First-principles data

At the r2SCAN molecular dynamics level, the As recoil in InGaAs₂ (zinc blende with CuAu ordering, recoil atom bonded to 2 Ga and 2 In, 144-atom cell, T = 0 K, recoil about 3° off [111], 70° away from the closest nearest-neighbour bond direction, passing 2.2 Å from the As atom 3.3 Å ahead, one MD trajectory, recoil energy 9.95 eV) shows a potential energy over the perfect crystal's (at 7.44 fs) of 0.51 eV, a potential energy over the perfect crystal's (at 9.72 fs) of 0.78 eV, a potential energy over the perfect crystal's (at 12.04 fs) of 1.05 eV, a potential energy over the perfect crystal's (at 19.2 fs) of 1.82 eV, a potential energy over the perfect crystal's (at 26.71 fs) of 2.51 eV and a potential energy over the perfect crystal's (at 40.22 fs) of 4.21 eV.